Crystal	Symmetry	System	Functional	Remark	Result
GaN	P6_3mc, No. 186	substitutional Be solute on the Ga site at the (0001) deformation fault (I2), q = -1	DFT-r2SCAN	-	Q_Bader(Be), site nearest the fault plane 1.73 e; nearest-neighbour distance of Be at the site closest to the fault plane 1.826 angstrom; Bader charge of Be far from the fault 1.74 e; nearest-neighbor distance of Be far from the fault 1.829 angstrom
Ag	Fm-3m, No. 225	Be substituting for Ag at the unstable stacking fault for 1/6[11-2] slip on (111)	DFT-r2SCAN	-	Q_Bader(Be), site nearest the fault plane 0.78 e; nearest-neighbour distance of Be at the site closest to the fault plane 2.747 angstrom; Bader charge of Be far from the fault 0.74 e; nearest-neighbor distance of Be far from the fault 2.834 angstrom; defect relaxation volume away from the fault, in the bulk-like region -7.0 Å3
an extra Be atom in amorphous Si3N4	-	charge +1, mean over cells' lowest sites	DFT-r2SCAN	a learned potential made the glass; the guest binds to a flaw of the glass in some cells; charge or spin leaves the guest in some cells	net Bader charge of Be 1.72 e; net magnetic moment (spin) 1 μB
Ru	P6_3/mmc, No. 194	decohesion at a (0001) layer of beryllium atoms substituting for ruthenium, 3.95 Be atoms/nm² (1 per 4 primitive in-plane cells), charge-neutral supercell, cleavage plane between atomic layers 2.13 Å apart, Be in the crystal prior to cleavage	DFT-r2SCAN	-	Be Bader charge 1.46 e; shortest beryllium-ruthenium distance 2.608 angstrom; expansion perpendicular to the sheet -0.11 angstrom
wurtzite BeO	-	V_{Be}-H_{i}, charge -1, atom: Be with 4 O at 1.57 to 1.69 Å, 2.6 Å from the defect	DFT-r2SCAN	-	ground-state partial charge on beryllium from Bader analysis 1.72 e; Bader charge difference Δq of Be (defective minus pristine crystal) 0.00 e
Mo	Im-3m, No. 229	Be substituting for Mo at the (112) coherent twin boundary	DFT-r2SCAN	-	Q_Bader(Be), site nearest the fault plane 0.70 e; nearest-neighbour distance of Be at the site closest to the fault plane 2.717 angstrom; Bader charge of Be far from the fault 0.71 e; nearest-neighbor distance of Be far from the fault 2.718 angstrom; defect relaxation volume away from the fault, in the bulk-like region -4.8 Å3
interstitial Be in a-SiCN:H with 39 at.% H	-	in the +1 charge state, mean over the most stable site of each cell	DFT-r2SCAN	the glass is a bond-switching model; charge or spin leaves the guest in some cells	net Bader charge of Be 1.72 e; net magnetic moment (spin) 1 μB
InN	P6_3mc, No. 186	Be_In at the (10-10) IDB* inversion domain boundary, q = -1	DFT-r2SCAN	-	Q_Bader(Be), site nearest the fault plane 1.74 e; nearest-neighbour distance of Be at the site closest to the fault plane 1.831 angstrom; Bader charge of Be far from the fault 1.74 e; nearest-neighbor distance of Be far from the fault 1.857 angstrom
single interstitial Be atom in a-SiO2	-	in the 0 charge state, mean over the most stable site of each cell	DFT-r2SCAN	a learned potential made the glass	net Bader charge of Be 1.75 e; net magnetic moment (spin) 0 μB
InP	F-43m, No. 216	Be substituting for In at the (111) coherent twin boundary, ortho-twin, in the -1 charge state	r²SCAN (VASP)	-	Q_Bader(Be), site nearest the fault plane 1.6 e; d_min(Be–P) at the site closest to the fault plane 2.268 angstrom; distance of the Be atom from its nominal position when occupying the site nearest the fault plane 0.00 angstrom; Bader charge of Be far from the fault 1.6 e; shortest nearest-neighbour distance d(Be–P) at a site remote from the fault 2.261 angstrom; off-center displacement of Be far from the fault 0.00 angstrom